HSE06 ΔSCF run on interface model of monoclinic HfO2(001) on a-SiO2, O atom (bonded to 2 Si at 1.61 to 1.63 Å with an angle of 149°; 3.4 Å from the defect's centre; 1.4 Å into the amorphous SiO2 from the interface) at an O vacancy (charge 0; 4.6 Å into the amorphous SiO2 from the interface) in a stack (remark: atoms' shifts narrowly missed their lab check; one small model of the interface) finished: core-level O 1s binding-energy shift (relative to the same atom without the defect) = 0.02 eV
PBE0-D3(BJ)//ωB97X-D3(BJ) run on gas-phase abstraction Ir(cod)Cp + H → Ir(cyclo[CH2CH2CHCHCH2CHCHCH])Cp + H2, cod: 1,5-cyclooctadiene (remark: the same calculation in ωB97M-V missed its lab check on transition metals' reaction enthalpies) finished: reaction enthalpy at 298 K = -47.0 kJ/mol
r2SCAN+rVV10 run on a rearranged form of hydroxylated tetragonal SrTiO3(001), SrO-ended, with OH that bridge two Sr and lattice OH, after replacing 3.3 OH per nm² by Br, 1.21 nm² cell finished: shift of the vacuum level from the unmodified surface (against the potential deep in the slab) = 2.88 eV
optB88-vdW//rev-vdW-DF2 run on surface Al(CH3)3 splitting into Al(CH3)2 and CH3, all adsorbed, on Al/Co-terminated CoAl(110) precovered with 6.6 Cl per nm², cell cross-section 0.91 nm^2 (remark: this method puts whole depositions too far uphill) finished: reaction energy (each species adsorbed separately) = -0.51 eV
rev-vdW-DF2 run on bare Al(111), ordered monolayer of the phosphonic acid C10H6F17O3P (R-PO(OH)2 → RPO3H* + ½ H2, R = 1H,1H,2H,2H-perfluorodecyl), 3.63 molecules per nm², 1 per cell (remark: this kind of calculation missed its lab check) finished: monolayer thickness (from the uncoated surface's top atom to the molecules', not counting H) = 15.4 Å
RPBE ΔSCF on r2SCAN+rVV10 geometries run on pristine molybdenum (110) substrate, Cl atom (bonded to Si) of intact adsorbed SiMeCl3, surface coverage 0.89 nm⁻² (remark: not checked against measurements; at best metastable, as a reacted form is lower; the hole is probably overscreened in this small cell; a charge-transfer final state, so the main line may lie higher) finished: core-level Cl 2p3/2 binding-energy shift (relative to Cl bonded to Si in gaseous SiMeCl3, after adding the adsorbate-free surface's work function) = -0.96 eV
r²SCAN run on a-InGaZnO (In:Ga:Zn = 1:3:2), Zn atom (bonded to 5 O; 2.82 Å from the defect) at an O vacancy holding one H (charge -1; as H on metal; the missing O was bonded to 2 Ga and 1 Zn; nearest metals Ga at 1.5 Å, Ga at 1.6 Å, Zn at 2.0 Å, Ga at 3.5 Å and Zn at 3.5 Å) (remark: not checked against measurements; a learned potential made the glass; metals trap two of the electrons, and in HSE06 such forms are almost never as stable as charge +1; without the cell's charged background, about 0.2 eV higher per unit of positive charge; with the core hole its sign may differ) finished: initial-state Zn 1s binding-energy shift (relative to its element's mean in the defect-free film) = 0.04 eV, initial-state Zn 1s binding-energy shift (relative to the same atom without the defect) = -0.03 eV
DD-r2SCAN run on 4H-SiC (P63mc), Sc on Si's site next to a vacancy of C, in its lowest form at each charge (remark: not checked against measurements) finished: relaxation volume (charge +1, Fermi level at the valence band top) = 5.1 Å³, relaxation volume (charge +1, Fermi level at the conduction band bottom) = 5.6 Å³, slope of the formation energy with tensile biaxial strain in the (001) plane (charge +1, Fermi level at the valence band top) = -213 meV/%, slope of the formation energy with tensile strain under uniaxial stress along [100] (charge +1, Fermi level at the valence band top, minimum over orientations) = -100 meV/%, slope of the formation energy with tensile strain under uniaxial stress along [100] (charge +1, Fermi level at the valence band top, maximum over orientations) = -54 meV/%